We ran PBEsol on a 2-atom Cu cluster on monolayer WS2 (lowest form found, unreacted with the surface) (remark: the same calculation in r2SCAN+rVV10 missed its lab check) and found that its E_b = [n E_adatom/slab − E_cluster/slab − (n − 1) E_slab]/n is 0.44 eV, its dissociation energy for loss of one atom as an isolated adatom is 0.88 eV, its excess energy per atom relative to the bulk metal is 2.12 eV and its cluster binding energy per atom with respect to atoms in vacuum (> 0 if bound) is 1.96 eV.
When Cu_5 on bare β-Mo2N-type tetragonal W2N(001) (lowest-energy structure found, unreacted with the surface) is calculated with RPBE (remark: the same calculation in r2SCAN+rVV10 missed its lab check; a much lower form may have been missed; a cluster changed between flat and heaped in this method; the surface is metastable, as it has a lower form), the E_b = [n E_adatom/slab − E_cluster/slab − (n − 1) E_slab]/n is 0.09 eV, the dissociation energy for loss of one atom as an isolated adatom is 0.36 eV, the excess energy per atom relative to the bulk metal is 0.05 eV, the cluster binding energy per atom with respect to atoms in vacuum (> 0 if bound) is 2.99 eV and the dissociation energy into adsorbed 3-atom and 2-atom clusters is 1.10 eV.
When a 4-atom Nb cluster on Ru(0001) (lowest form found, unreacted with the surface) is calculated with r²SCAN+rVV10 (remark: this method missed its lab check), the E_b = [n E_adatom/slab − E_cluster/slab − (n − 1) E_slab]/n is -0.16 eV, the dissociation energy for loss of one atom as an isolated adatom is -0.35 eV, the excess energy per atom relative to the bulk metal is 0.06 eV, the cluster binding energy per atom with respect to atoms in vacuum (> 0 if bound) is 6.70 eV and the dissociation energy into adsorbed 2-atom and 2-atom clusters is -0.25 eV.
When a 3-atom W cluster on bare Si(100), with buckled dimers (p(2×2)) (lowest form found, unreacted with the surface) is calculated with rev-vdW-DF2 (remark: the same calculation in r2SCAN+rVV10 missed its lab check; may include a change of the surface itself; an atom lies within the surface; a cluster reacted with the surface in this method; the flat form isn't level), the E_b = [n E_adatom/slab − E_cluster/slab − (n − 1) E_slab]/n is 0.74 eV.
When Mo_5 cluster on α-cristobalite SiO2(101) functionalized with Cl at 4.9 per nm² (lowest-energy structure found, unreacted with the surface) is calculated with PBEsol (remark: the same calculation in r2SCAN+rVV10 missed its lab check; rests on an intact structure that is metastable against reacting with the surface), the E_b = [n E_adatom/slab − E_cluster/slab − (n − 1) E_slab]/n is 3.58 eV, the dissociation energy for loss of one atom as an isolated adatom is 4.00 eV, the excess energy per atom relative to the bulk metal is 3.43 eV, the cluster binding energy per atom with respect to atoms in vacuum (> 0 if bound) is 3.69 eV and the dissociation energy into adsorbed 3-atom and 2-atom clusters is 5.39 eV.
When Nb_3 cluster on an h-BN monolayer (lowest-energy structure found, unreacted with the surface) is calculated with r²SCAN+rVV10 (remark: this method missed its lab check), the E_b = [n E_adatom/slab − E_cluster/slab − (n − 1) E_slab]/n is 2.52 eV, the dissociation energy for loss of one atom as an isolated adatom is 4.47 eV, the excess energy per atom relative to the bulk metal is 3.31 eV and the cluster binding energy per atom with respect to atoms in vacuum (> 0 if bound) is 3.45 eV.
When Nb ad-cluster of 6 atoms on W(110) (lowest-energy structure found, unreacted with the surface) is calculated with r²SCAN+rVV10 (remark: this method missed its lab check), the E_b = [n E_adatom/slab − E_cluster/slab − (n − 1) E_slab]/n is 0.49 eV, the dissociation energy for loss of one atom as an isolated adatom is 0.86 eV, the excess energy per atom relative to the bulk metal is -0.06 eV, the cluster binding energy per atom with respect to atoms in vacuum (> 0 if bound) is 6.82 eV, the dissociation energy into adsorbed 4-atom and 2-atom clusters is 0.90 eV and the dissociation energy into adsorbed 3-atom and 3-atom clusters is 0.88 eV.
When supported Co_2 cluster on bare β-phase Mo2N(001) (lowest-energy structure found, unreacted with the surface) is calculated with PBEsol (remark: the same calculation in r2SCAN+rVV10 missed its lab check; rests on an intact structure that is metastable against reacting with the surface; its magnetic state differs between methods), the E_b = [n E_adatom/slab − E_cluster/slab − (n − 1) E_slab]/n is 0.03 eV, the dissociation energy for loss of one atom as an isolated adatom is 0.06 eV, the excess energy per atom relative to the bulk metal is 1.08 eV and the cluster binding energy per atom with respect to atoms in vacuum (> 0 if bound) is 4.74 eV.
When a cluster of 3 Al atoms on the bare GaAs(110) surface (lowest-energy structure found, unreacted with the surface) is calculated with PBEsol (remark: the same calculation in r2SCAN+rVV10 missed its lab check; the flat form isn't level), the E_b = [n E_adatom/slab − E_cluster/slab − (n − 1) E_slab]/n is 0.37 eV, the dissociation energy for loss of one atom as an isolated adatom is 0.66 eV, the excess energy per atom relative to the bulk metal is 0.92 eV and the cluster binding energy per atom with respect to atoms in vacuum (> 0 if bound) is 2.89 eV.
When Ni4/MoS2 monolayer, freestanding, with 1 in 16 top S atoms vacant (lowest-energy structure found, unreacted with the surface) is calculated with PBEsol (remark: the same calculation in r2SCAN+rVV10 missed its lab check; each separated part has a vacancy of its own), the E_b = [n E_adatom/slab − E_cluster/slab − (n − 1) E_slab]/n is -0.36 eV, the dissociation energy for loss of one atom as an isolated adatom is -0.78 eV and the dissociation energy into adsorbed 2-atom and 2-atom clusters is 0.13 eV.
When Al2 adsorbed on single-layer 1T-PtSe2 (lowest-energy structure found, unreacted with the surface) is calculated with rev-vdW-DF2 (remark: the same calculation in r2SCAN+rVV10 missed its lab check; rests on an intact structure that is metastable against reacting with the surface), the E_b = [n E_adatom/slab − E_cluster/slab − (n − 1) E_slab]/n is 0.03 eV, the dissociation energy for loss of one atom as an isolated adatom is 0.07 eV, the excess energy per atom relative to the bulk metal is 1.28 eV and the cluster binding energy per atom with respect to atoms in vacuum (> 0 if bound) is 2.07 eV.
We ran PBEsol on a cluster of 5 Pd atoms on the bare GaN(10-10) surface (lowest-energy structure found, unreacted with the surface) (remark: the same calculation in r2SCAN+rVV10 missed its lab check) and found that its E_b = [n E_adatom/slab − E_cluster/slab − (n − 1) E_slab]/n is 0.61 eV, its dissociation energy for loss of one atom as an isolated adatom is 1.29 eV, its excess energy per atom relative to the bulk metal is 0.96 eV, its cluster binding energy per atom with respect to atoms in vacuum (> 0 if bound) is 3.49 eV and its dissociation energy into adsorbed 3-atom and 2-atom clusters is 1.57 eV.
We ran r²SCAN+rVV10 on Sb_3 cluster supported on a WSe2 monolayer (lowest-energy structure found, unreacted with the surface) (remark: this method missed its lab check) and found that its E_b = [n E_adatom/slab − E_cluster/slab − (n − 1) E_slab]/n is 1.68 eV, its dissociation energy for loss of one atom as an isolated adatom is 2.38 eV and its cluster binding energy per atom with respect to atoms in vacuum (> 0 if bound) is 1.93 eV.
When a cluster of 5 Cu atoms on the bare TiC(100) surface (lowest-energy structure found, unreacted with the surface) is calculated with PBEsol (remark: the same calculation in r2SCAN+rVV10 missed its lab check), the E_b = [n E_adatom/slab − E_cluster/slab − (n − 1) E_slab]/n is 0.74 eV, the dissociation energy for loss of one atom as an isolated adatom is 0.69 eV, the excess energy per atom relative to the bulk metal is 0.71 eV, the cluster binding energy per atom with respect to atoms in vacuum (> 0 if bound) is 3.37 eV and the dissociation energy into adsorbed 3-atom and 2-atom clusters is 1.14 eV.
When a 2-atom Mo cluster on chlorinated monoclinic HfO2(-111), with 2.3 terminal Cl and 6.9 bridging Cl per nm² (best structure found, including reacted configurations) is calculated with r²SCAN+rVV10 (remark: this method missed its lab check; may include a change of the surface itself; it reacts with the surface, and a lower structure may well be missing), the E_b = [n E_adatom/slab − E_cluster/slab − (n − 1) E_slab]/n is 1.30 eV, the excess energy per atom relative to the bulk metal is 3.12 eV and the cluster binding energy per atom with respect to atoms in vacuum (> 0 if bound) is 2.87 eV.
When Al ad-cluster of 2 atoms on Ta(110) (lowest-energy structure found, unreacted with the surface) is calculated with PBEsol (remark: the same calculation in r2SCAN+rVV10 missed its lab check), the E_b = [n E_adatom/slab − E_cluster/slab − (n − 1) E_slab]/n is 0.18 eV, the dissociation energy for loss of one atom as an isolated adatom is 0.36 eV, the excess energy per atom relative to the bulk metal is -0.26 eV and the cluster binding energy per atom with respect to atoms in vacuum (> 0 if bound) is 4.07 eV.
When a 5-atom W cluster on hydroxylated α-Al2O3(0001), with 15.3 bridging OH per nm² (lowest form found, unreacted with the surface) is calculated with PBEsol (remark: the same calculation in r2SCAN+rVV10 missed its lab check; rests on an intact structure that is metastable against reacting with the surface), the E_b = [n E_adatom/slab − E_cluster/slab − (n − 1) E_slab]/n is 4.35 eV, the excess energy per atom relative to the bulk metal is 3.68 eV, the cluster binding energy per atom with respect to atoms in vacuum (> 0 if bound) is 5.47 eV and the dissociation energy into adsorbed 3-atom and 2-atom clusters is 7.08 eV.
When an adsorbed tantalum cluster of 5 atoms on graphene (lowest-energy structure found, unreacted with the surface) is calculated with r²SCAN+rVV10 (remark: this method missed its lab check), the E_b = [n E_adatom/slab − E_cluster/slab − (n − 1) E_slab]/n is 3.33 eV, the dissociation energy for loss of one atom as an isolated adatom is 4.78 eV, the excess energy per atom relative to the bulk metal is 3.22 eV, the cluster binding energy per atom with respect to atoms in vacuum (> 0 if bound) is 5.09 eV and the dissociation energy into adsorbed 3-atom and 2-atom clusters is 6.22 eV.
When Mo ad-cluster of 2 atoms on Ti(0001) (lowest-energy structure found, unreacted with the surface) is calculated with PBEsol (remark: the same calculation in r2SCAN+rVV10 missed its lab check; includes a change of the slab's own moment; the program warned about an electronic state; the slab's magnetism may be an artefact), the E_b = [n E_adatom/slab − E_cluster/slab − (n − 1) E_slab]/n is 0.29 eV, the dissociation energy for loss of one atom as an isolated adatom is 0.58 eV, the excess energy per atom relative to the bulk metal is 1.23 eV and the cluster binding energy per atom with respect to atoms in vacuum (> 0 if bound) is 5.89 eV.
We ran PBEsol on Rh_2 on clean W-terminated WC(0001) (lowest-energy structure found, unreacted with the surface) (remark: the same calculation in r2SCAN+rVV10 missed its lab check) and found that its E_b = [n E_adatom/slab − E_cluster/slab − (n − 1) E_slab]/n is 0.05 eV, its dissociation energy for loss of one atom as an isolated adatom is 0.09 eV, its excess energy per atom relative to the bulk metal is -0.11 eV and its cluster binding energy per atom with respect to atoms in vacuum (> 0 if bound) is 6.78 eV.
When a 6-atom Co cluster on Rh(111) (lowest form found, unreacted with the surface) is calculated with PBEsol (remark: the same calculation in r2SCAN+rVV10 missed its lab check), the E_b = [n E_adatom/slab − E_cluster/slab − (n − 1) E_slab]/n is 0.67 eV, the dissociation energy for loss of one atom as an isolated adatom is 0.97 eV, the excess energy per atom relative to the bulk metal is 0.74 eV, the cluster binding energy per atom with respect to atoms in vacuum (> 0 if bound) is 5.08 eV, the dissociation energy into adsorbed 4-atom and 2-atom clusters is 1.54 eV and the dissociation energy into adsorbed 3-atom and 3-atom clusters is 1.19 eV.
When Mg_5 cluster on the clean distorted cubic TaN(100) surface (lowest-energy structure found, unreacted with the surface) is calculated with r²SCAN+rVV10 (remark: this method missed its lab check; a larger cell may hold a lower, longer shape; the slab's magnetism may be an artefact; a soft, vacancy-free slab, unlike the real crystal), the E_b = [n E_adatom/slab − E_cluster/slab − (n − 1) E_slab]/n is 0.43 eV, the excess energy per atom relative to the bulk metal is 0.05 eV, the cluster binding energy per atom with respect to atoms in vacuum (> 0 if bound) is 1.76 eV and the dissociation energy into adsorbed 3-atom and 2-atom clusters is 0.36 eV.
When a cluster of 5 Rh atoms on the bare RuAl(110) surface (lowest-energy structure found, unreacted with the surface) is calculated with RPBE (remark: the same calculation in r2SCAN+rVV10 missed its lab check; a larger cell may hold a lower, longer shape), the E_b = [n E_adatom/slab − E_cluster/slab − (n − 1) E_slab]/n is 0.31 eV, the dissociation energy for loss of one atom as an isolated adatom is 0.60 eV, the excess energy per atom relative to the bulk metal is 0.35 eV, the cluster binding energy per atom with respect to atoms in vacuum (> 0 if bound) is 4.64 eV and the dissociation energy into adsorbed 3-atom and 2-atom clusters is 0.41 eV.
When a 4-atom Al cluster on Ag(111) (lowest form found, unreacted with the surface) is calculated with PBEsol (remark: the same calculation in r2SCAN+rVV10 missed its lab check), the E_b = [n E_adatom/slab − E_cluster/slab − (n − 1) E_slab]/n is 0.50 eV, the dissociation energy for loss of one atom as an isolated adatom is 0.80 eV, the excess energy per atom relative to the bulk metal is 0.41 eV, the cluster binding energy per atom with respect to atoms in vacuum (> 0 if bound) is 3.40 eV and the dissociation energy into adsorbed 2-atom and 2-atom clusters is 1.00 eV.